Calculated properties

We ran PBEsol+DMFT on LiMnO2 (Fddd) and found that its largest lasting moment of a d shell in the paramagnet is 3.873 μB and its largest instantaneous moment of a d shell is 3.952 μB. We ran PBEsol+DMFT on the (110) facet of triclinic copper(II) tungstate (P-1) (3.4-Å-thick slab) (remark: not the ground state) and found that its largest lasting moment of a d shell in the paramagnet is 0.840 μB and its largest instantaneous moment of a d shell is 0.938 μB. We ran PBEsol+DMFT on MnZn3Te4 (P-42m) and found that its largest lasting moment of a d shell in the paramagnet is 4.769 μB and its largest instantaneous moment of a d shell is 4.794 μB. When the point defect Mn_{Cr} in L12 Ni3Cr (1 out of 8) is calculated with PBEsol+DMFT, the largest lasting moment of a d shell in the paramagnet is 3.564 μB and the largest instantaneous moment of a d shell is 3.712 μB. We ran PBEsol+DMFT on AlW2Nb (Immm) and found that its largest lasting moment of a d shell in the paramagnet is 0.062 μB, its largest instantaneous moment of a d shell is 1.618 μB and its mass enhancement of the quasiparticles is 1.005. We ran PBEsol+DMFT on the (11-20) facet of Al2AgCo (P-3m1) (8.5-Å-thick slab) and found that its largest lasting moment of a d shell in the paramagnet is 0.772 μB, its largest instantaneous moment of a d shell is 1.456 μB and its mass enhancement of the quasiparticles is 1.986. When a (11-20)-oriented film of GaCuMn (approximately 8 Å thick) is calculated with PBEsol+DMFT, the largest lasting moment of a d shell in the paramagnet is 3.529 μB and the largest instantaneous moment of a d shell is 3.673 μB. When the (101) facet of Fe3Ta2Zr (P4/mmm) (11.6-Å-thick slab) is calculated with PBEsol+DMFT, the largest lasting moment of a d shell in the paramagnet is 2.277 μB and the largest instantaneous moment of a d shell is 2.587 μB.